DFT results

According to r²SCAN, the (100) surface of ZnSb2O6 (space group P42/mnm) has a surface energy of 1.33 J/m².
At the r²SCAN level, the (20-21) face of Bi2SeY2Zr (space group P63/mmc, No. 194) (remark: perhaps lowered by a distortion) shows a surface energy of 0.90 J/m².
At the r²SCAN level, the (210) surface of MgBeSi2 (space group P42/nmc) shows a surface energy of 0.92 J/m².
According to GGA-PBEsol, the (10-12) surface of ZrTiVMn3 (space group P63mc) (no spin) has a surface energy of 3.01 J/m².
At the r²SCAN level, the (010) face of Mn3Sc2Si3Ti (space group Amm2, No. 38) shows a surface energy of 1.88 J/m².
At the r²SCAN+rVV10 level, the (211) face of HfOSe (space group P213, No. 198) shows a surface energy of 1.18 J/m².
At the r²SCAN+rVV10 level, the (201) face of AuCsPb3Rb2Sn (space group Pmn21, No. 31) (remark: may be polar) shows a surface energy of 0.34 J/m².
According to r²SCAN+U, the (001) face of F5FeMn (space group C2/c, No. 15) (remark: may be polar) has a surface energy of 0.63 J/m².
According to r²SCAN+rVV10, the (01-2) face of C42H22O2N6S8 (space group P-1, No. 2) has a surface energy of 0.16 J/m².
At the r²SCAN+rVV10 level, the (001) face of Sb2SnZn (space group Pmma, No. 51) shows a surface energy of 0.55 J/m².
At the r²SCAN level, the (100) face of Co2Mn3Si (space group Fd-3m, No. 227) shows a surface energy of 2.21 J/m².
According to r²SCAN+rVV10, the (101) surface of Be2SiC2 (space group P-4m2) (remark: may be polar) has a surface energy of 2.44 J/m².